When an interstitial B atom (B_i) in wurtzite beryllia (space group P63mc, hexagonal) (q = +3, defect density 1×10²⁰ cm⁻³, without phonon-carrier scattering, orientational average) is calculated with r2SCAN + T-matrix and Boltzmann transport (remark: this method missed its lab check on dopants that give free carriers; the defect's scattering is probably a little low), the lattice thermal conductivity at 200 K is 218 W/(m K), the lattice thermal conductivity at 400 K is 114 W/(m K) and the lattice thermal conductivity at 600 K is 82.9 W/(m K).
When an interstitial Mg atom (Mg_i) in alpha-gallium(III) oxide (space group R-3c, rhombohedral) (q = +2, defect density 1×10²⁰ cm⁻³, without phonon-carrier scattering, orientational average) is calculated with HSE06 (partly with r2SCAN force constants) + T-matrix and Boltzmann transport (remark: the same calculation in r2SCAN missed its lab check on dopants that give free carriers; the defect's scattering is probably a little low), the lattice thermal conductivity at 200 K is 18.3 W/(m K), the lattice thermal conductivity at 400 K is 9.17 W/(m K) and the lattice thermal conductivity at 600 K is 6.32 W/(m K).
When interstitial As in 4H-SiC (space group P63mc) (4H polytype, neutral, 1 unpaired electron, 1e20 defects/cm³, averaged over directions) is calculated with PBEsol (partly with r2SCAN force constants) + T-matrix and Boltzmann transport (remark: the same calculation in r2SCAN missed its lab check; leaves out scattering by the defect's spin or reorientation; from a small supercell, whose images affect the defect strongly; rough, as a distortion around the defect is nearly unstable), the lattice thermal conductivity at 200 K is 197 W/(m K), the lattice thermal conductivity at 400 K is 96.7 W/(m K) and the lattice thermal conductivity at 600 K is 68.8 W/(m K).
We ran r2SCAN + T-matrix and Boltzmann transport on a substitutional K impurity at the Zn site in wurtzite zinc oxide (space group No. 186) (q = -1, defect density 1×10²⁰ cm⁻³, without phonon-carrier scattering, orientational average) (remark: this method missed its lab check on dopants that give free carriers; the defect's scattering is probably a little low) and found that its lattice thermal conductivity at 200 K is 43.9 W/(m K), its lattice thermal conductivity at 400 K is 23.1 W/(m K) and its lattice thermal conductivity at 600 K is 15.4 W/(m K).
When Cr on the Mg site (Cr_Mg) in periclase (magnesia) (charge state 0, 4 unpaired spins, defect concentration 1e20 cm⁻³) is calculated with PBEsol (partly with r2SCAN force constants) + T-matrix and Boltzmann transport (remark: the same calculation in r2SCAN missed its lab check; leaves out scattering by the defect's spin or reorientation; may not be converged in the phonon mesh; sensitive to a small gap between the defect's levels), the lattice thermal conductivity at 200 K is 64.4 W/(m K), the lattice thermal conductivity at 400 K is 33.1 W/(m K) and the lattice thermal conductivity at 600 K is 21.6 W/(m K).
We ran PBEsol (partly with r2SCAN force constants) + T-matrix and Boltzmann transport on P on Si's site in β-Si3N4 (space group P63/m) (charge -3, P relaxed off the site, like an interstitial beside a vacancy, no free-carrier scattering, 1e20 defects/cm³, averaged over directions) (remark: the same calculation in r2SCAN missed its lab check on dopants that give free carriers; the defect's scattering is probably a little low; may not be converged in the phonon mesh; this method makes the pure crystal's conductivity far too high) and found that its lattice thermal conductivity at 200 K is 96.9 W/(m K), its lattice thermal conductivity at 400 K is 53.0 W/(m K) and its lattice thermal conductivity at 600 K is 38.4 W/(m K).
When an interstitial C atom (C_i) in c-boron nitride (charge state -1, 1 unpaired electron, free-carrier scattering neglected, defect concentration 1 × 10²⁰ cm⁻³) is calculated with r2SCAN + T-matrix and Boltzmann transport (remark: this method missed its lab check on dopants that give free carriers; the defect's scattering is probably a little low; leaves out scattering by the defect's spin or reorientation), the lattice thermal conductivity at 200 K is 708 W/(m K), the lattice thermal conductivity at 400 K is 314 W/(m K) and the lattice thermal conductivity at 600 K is 254 W/(m K).
We ran HSE06 (partly with r2SCAN force constants) + T-matrix and Boltzmann transport on substitutional Te (Te_Si) in diamond cubic silicon (space group Fd-3m, cubic) (N_defect = 1E+20 cm-3, zero defect charge) (remark: the same calculation in r2SCAN missed its lab check; rough, as its electronic state depends on the k-points; the force constants are rough) and found that its lattice thermal conductivity at 200 K is 80.5 W/(m K), its lattice thermal conductivity at 400 K is 49.0 W/(m K) and its lattice thermal conductivity at 600 K is 36.3 W/(m K).
When substitutional Y (Y_C) in diamond (carbon) (+1 charge state, 1 × 10²⁰ defects per cm³, excluding phonon scattering by free carriers) is calculated with r2SCAN + T-matrix and Boltzmann transport (remark: this method missed its lab check on dopants that give free carriers; rough, as its electronic state depends on the k-points; rough, as a distortion around the defect is nearly unstable; its structure depends on the supercell's size), the lattice thermal conductivity at 200 K is 447 W/(m K), the lattice thermal conductivity at 400 K is 370 W/(m K) and the lattice thermal conductivity at 600 K is 340 W/(m K).